Simulation summary

According to r2SCAN+rVV10, the reaction Si-OH + NH3 → Si-NH2 + H2O of one molecule with one Si-OH bond in amorphous SiO2 with one OH group to six Si (modelled as Si36O75H6) (at one 1.62 Å bond picked for a low product, with the attacked Si bonded to 4 O, and the leaving O to 1 H and 1 Si at an angle of 114° to the bond, in the product) (remark: the glass is a bond-switching model) has a distance from the attacked Si to the molecule's N of 1.72 Å.
According to r2SCAN+rVV10, the reaction Si-H + NH3 → Si-NH2 + H2 of one molecule with one Si-H bond in a-SiC:H (42 at.% H, Si₄₀C₄₄H₆₀) (at one 1.49 Å bond picked as typical, with the attacked Si bonded to 1 H, 2 C and 1 Si, and the leaving H to 1 Si, in the product) (remark: the glass is a bond-switching model) has a distance from the attacked Si to the molecule's N of 1.72 Å.
At the r2SCAN+rVV10 level, the reaction Si-CH3 + NH3 → Si-NH2 + CH4 of one molecule with one Si-CH3 bond in organosilica glass (SiCOH) with equimolar CH3 and Si (model composition Si₂₂C₂₂O₃₃H₆₆) (after the molecule has cleaved one typical 1.83 Å bond between the attacked Si center with 3 O and 1 C ligands and a leaving C connected to 3 H and 1 Si at 110, 111 and 111 degrees to that bond) (remark: the glass is a bond-switching model; the molecule splits at another bond first) shows a distance from the attacked Si to the molecule's N of 1.69 Å.